{"compound": "RhSi", "space_group": "Pnma", "system": "native Rh interstitial", "method": "RPBE", "remark": "the same calculation in r2SCAN missed its lab check on diffusion in compounds", "migration barrier (along b) [eV]": 0.86, "activation energy of diffusion, formation plus migration (along b, stoichiometric crystal at 300 °C) [eV]": 3.88}
{"compound": "alpha-quartz GeO2", "space_group": "P3121", "system": "interstitial H (H_{i}) diffusion, path: the lowest for long-range travel, charge +1", "method": "DFT-PBEsol", "remark": "not checked against measurements", "migration barrier [eV]": 0.16}
{"compound": "alpha-Al2O3", "space_group": "R-3c", "system": "Ge migration by the interstitial mechanism, path: the lowest for long-range travel, charge +4", "method": "DFT-r2SCAN", "remark": "not checked against measurements", "migration barrier [eV]": 3.58}
{"compound": "MoC", "space_group": "P-6m2", "system": "vacancy-mediated migration of Al, substituting for C, as a complex with a vacant C site", "method": "RPBE on r2SCAN geometries", "remark": "not checked against measurements; an upper bound; activation energies built on it missed their lab check", "migration barrier (within the (001) plane) [eV]": 2.10, "upper bound on the migration barrier (in all three dimensions) [eV]": 4.49, "top of the highest hop in which the guest moves (above the lowest guest-vacancy pair) [eV]": 0.88}
{"compound": "InP", "system": "interstitial Ge (Ge_{i}) diffusion, path: the lowest for long-range travel, charge +2", "method": "DFT-r2SCAN", "migration barrier [eV]": 1.29}
{"compound": "Cu vacancy on the Al/Cu-terminated (20-1) surface of C2/m CuAl", "system": "ideal cut, cell with β = 125°", "method": "DFT-PBEsol", "remark": "the same calculation in r2SCAN missed its lab check on pure metals' adatoms; a lower path may exist; a lower form of the defect may exist; another, rearranged cut of this plane is lower; this ideal face wouldn't be stable in equilibrium", "migration barrier (along [0-10]) [eV]": 1.32, "activation energy of diffusion, formation plus migration (along [0-10], stoichiometric crystal at 300 °C) [eV]": 1.54, "migration barrier (across [0-10]) [eV]": 1.34, "activation energy of diffusion, formation plus migration (across [0-10], stoichiometric crystal at 300 °C) [eV]": 1.56}
{"compound": "Ta2C", "space_group": "P-3m1", "system": "Ta diffusion via vacancies, matrix self-diffusion", "method": "PBEsol on r2SCAN geometries", "remark": "not checked against measurements; activation energies built on it missed their lab check", "migration barrier (within the (001) plane) [eV]": 3.11, "upper bound on the migration barrier (in all three dimensions) [eV]": 5.78}
{"compound": "B1 ZrN", "system": "vacancy-assisted diffusion of substitutional O on N sites, path: the lowest for long-range travel", "method": "DFT-PBEsol", "remark": "not checked against measurements", "migration barrier [eV]": 3.63}